First-principles data

When gaseous Bi(SiH3)3 is calculated with PBE0-D3(BJ), the Bi-Si distance (centre to ligand) is 2.650 Å, the intrinsic atomic orbital charge on the central Bi is 0.02 e and the Bader charge on the central Bi is -0.08 e.